| crystal | symmetry | case | method | remark | result |
|---|---|---|---|---|---|
| IGZO | P2/m, no. 10 | antisite zinc on the indium sublattice, Ga and Zn ordered in rows, charge +1, spin 1, on the In site with 6 O at a mean 2.19 Å, about Cs symmetry, nucleus: In with 6 O at 2.14 to 2.22 Å, 2.19 Å from the atom with the most spin, mean of 2 alike | r2SCAN on HSE06 geometries | - | ¹¹⁵In nuclear quadrupole coupling constant 181 MHz; ∫(ρ↑ − ρ↓) dV over the atom's Voronoi cell -0.005 electrons |
| clean Si0.5Ge0.5(001)-(2×1), coherently strained to the Si lattice constant (−2.0%) | - | reaction Si2H6(g) → Si2H5* + H* (dissociative adsorption) at the two atoms of one dimer (bare Si and bare Si), in-plane supercell area 2.36 nm² | transition-state theory on rev-vdW-DF2//r2SCAN+rVV10 | r2SCAN+rVV10 missed its lab check on barriers; one random arrangement of the alloy | common logarithm of the barrier-crossing frequency per free site, in s⁻¹, from the gas at 1 Torr and 400 °C 2.7; common logarithm of the barrier-crossing frequency per free site, in s⁻¹, from the gas at 1 Torr and 600 °C 2.4; common logarithm of the barrier-crossing frequency per free site, in s⁻¹, from the gas at 1 Torr and 800 °C 2.2; common logarithm of the barrier-crossing frequency per free site, in s⁻¹, from the gas at 1 Torr and 1000 °C 2.1; log10 k (s⁻¹) for barrier crossing from the adsorbed state, 400 °C 10.2; log10 k (s⁻¹) for barrier crossing from the adsorbed state, 600 °C 10.5 |